- Na₃FeSiCO₇ (P2₁/m): DFT-r2SCAN (remark: not the ground state) ρ 3.075 g cm⁻³, mean nearest-neighbor separation 1.698 Å, a-axis length 5.138 Å, length of lattice vector b 6.514 Å, lattice constant c 8.936 Å, β (conventional cell) 90.19 °
- Mg₃Y₂Lu₂Co₂ (P2/m): DFT-r2SCAN ρ 5.727 g cm⁻³, mean nearest-neighbor separation 2.712 Å, a-axis length 7.453 Å, length of lattice vector b 3.619 Å, lattice constant c 8.204 Å, β (conventional cell) 109.7 °
- Pd₃PtSi₈ (C2/m): DFT-r2SCAN ρ 6.442 g cm⁻³, mean nearest-neighbor separation 2.396 Å, a-axis length 11.44 Å, length of lattice vector b 5.564 Å, lattice constant c 8.277 Å, β (conventional cell) 133.7 °
- Ca2CoCuO4 (Cmmm): DFT-r2SCAN (remark: doubtful) ρ 4.654 g cm⁻³, mean nearest-neighbor separation 2.059 Å, a-axis length 6.421 Å, length of lattice vector b 9.434 Å, lattice constant c 3.141 Å, average distance from Cu to its 2 nearest neighbors 2.056 Å
- In4SeS (Pm): DFT-PBEsol ρ 6.332 g cm⁻³, mean nearest-neighbor separation 2.803 Å, average distance from Se to its 6 nearest neighbors 2.880 Å, average distance from S to its 6 nearest neighbors 2.845 Å
- ordered Cd₀.₈Mg₀.₂S₀.₆Te₀.₂Se₀.₂ (Cm): DFT-HSE06 ρ 4.690 g cm⁻³, mean nearest-neighbor separation 2.554 Å, a-axis length 14.15 Å, length of lattice vector b 4.274 Å, lattice constant c 10.45 Å, β (conventional cell) 119.5 °
- Au₃InSb₂ (Cmcm): DFT-r2SCAN ρ 11.27 g cm⁻³, mean nearest-neighbor separation 2.830 Å, a-axis length 13.18 Å, length of lattice vector b 7.597 Å, lattice constant c 5.586 Å, average distance from Sb to its 6 nearest neighbors 2.900 Å
- Ca₃Bi₃As₂PSeS₂ (P1): DFT-HSE06 ρ 5.724 g cm⁻³, mean nearest-neighbor separation 2.798 Å, a-axis length 7.177 Å, length of lattice vector b 7.179 Å, lattice constant c 7.366 Å, average distance from S to its 6 nearest neighbors 2.960 Å
- ordered NbMo₀.₅W₀.₅Se₄ (Pm): r2SCAN+D3(BJ) ρ 7.186 g cm⁻³, mean nearest-neighbor separation 2.559 Å, a-axis length 5.860 Å, length of lattice vector b 3.383 Å, lattice constant c 12.94 Å, β (conventional cell) 98.65 °
- CdHfTiO5 (Cmc21): DFT-r2SCAN ρ 6.492 g cm⁻³, mean nearest-neighbor separation 1.976 Å, a-axis length 3.845 Å, length of lattice vector b 10.38 Å, lattice constant c 10.73 Å, average distance from Cd to its 6 nearest neighbors 2.307 Å
- La₃PdPtGe₂ (C2/c): DFT-r2SCAN ρ 8.040 g cm⁻³, mean nearest-neighbor separation 2.799 Å, a-axis length 6.197 Å, length of lattice vector b 18.57 Å, lattice constant c 6.199 Å, β (conventional cell) 91.22 °
- CoRuPt₂Ni₃ (Imm2): DFT-r2SCAN ρ 13.64 g cm⁻³, mean nearest-neighbor separation 2.503 Å, a-axis length 2.627 Å, length of lattice vector b 3.675 Å, lattice constant c 18.32 Å, average distance from Pt to its 12 nearest neighbors 2.636 Å
- Ca₃SnGe₅P₆ (Cm): r2SCAN+rVV10 ρ 4.127 g cm⁻³, mean nearest-neighbor separation 2.579 Å, a-axis length 6.671 Å, length of lattice vector b 11.56 Å, lattice constant c 8.518 Å, β (conventional cell) 105.1 °
- CrSb₃Se₄S₄ (C2/m): r2SCAN+rVV10 ρ 4.995 g cm⁻³, mean nearest-neighbor separation 2.537 Å, a-axis length 12.78 Å, length of lattice vector b 7.376 Å, lattice constant c 7.467 Å, β (conventional cell) 125.6 °
- Ru₃RhCo₅ (Fmm2): DFT-r2SCAN ρ 10.50 g cm⁻³, mean nearest-neighbor separation 2.515 Å, a-axis length 3.608 Å, length of lattice vector b 11.07 Å, lattice constant c 11.10 Å, average distance from Rh to its 12 nearest neighbors 2.613 Å
- ordered Al₀.₅In₀.₅N (P4/mmm): DFT-HSE06 ρ 6.625 g cm⁻³, mean nearest-neighbor separation 2.199 Å, average distance from In to its 6 nearest neighbors 2.200 Å, average distance from Al to its 6 nearest neighbors 2.200 Å
- NbMoCr₃C₂ (Cm): DFT-r2SCAN ρ 8.164 g cm⁻³, mean nearest-neighbor separation 2.126 Å, a-axis length 8.533 Å, length of lattice vector b 2.921 Å, lattice constant c 6.634 Å, β (conventional cell) 114.8 °
- Ag2In2SSe3 (C2): DFT-HSE06 ρ 5.422 g cm⁻³, mean nearest-neighbor separation 2.550 Å, a-axis length 13.18 Å, length of lattice vector b 6.130 Å, lattice constant c 6.075 Å, β (conventional cell) 117.0 °
- ordered InTe₀.₇₅S₀.₂₅ (Pm): DFT-PBEsol ρ 6.482 g cm⁻³, mean nearest-neighbor separation 2.762 Å, a-axis length 4.516 Å, length of lattice vector b 4.278 Å, lattice constant c 11.59 Å, β (conventional cell) 91.04 °
- Mg2Ga4SnGeN8 (Amm2): DFT-HSE06 ρ 5.414 g cm⁻³, mean nearest-neighbor separation 1.913 Å, a-axis length 6.537 Å, length of lattice vector b 6.478 Å, lattice constant c 9.139 Å, average distance from Sn to its 4 nearest neighbors 2.045 Å
- Ca₅Mg₃C₁₆ (Fmmm): DFT-HSE06 ρ 2.054 g cm⁻³, mean nearest-neighbor separation 1.623 Å, a-axis length 10.49 Å, length of lattice vector b 11.41 Å, lattice constant c 12.58 Å, average distance from Mg to its 2 nearest neighbors 2.175 Å
- Zr₅Ta₃Rh (Imm2): DFT-r2SCAN ρ 10.21 g cm⁻³, mean nearest-neighbor separation 2.851 Å, a-axis length 3.337 Å, length of lattice vector b 10.23 Å, lattice constant c 10.50 Å, average distance from Zr to its 14 nearest neighbors 3.178 Å
- ordered Sn₀.₅Ge₀.₅Se₀.₁₂₅S₀.₁₂₅Te₀.₇₅ (P-1): DFT-HSE06 ρ 6.106 g cm⁻³, mean nearest-neighbor separation 2.879 Å, a-axis length 7.422 Å, length of lattice vector b 8.526 Å, lattice constant c 8.601 Å, average distance from Se to its 6 nearest neighbors 2.988 Å
- Sr4BiSbBr2 (P21/m): DFT-HSE06 ρ 4.614 g cm⁻³, mean nearest-neighbor separation 3.294 Å, a-axis length 9.327 Å, length of lattice vector b 4.834 Å, lattice constant c 13.44 Å, β (conventional cell) 92.94 °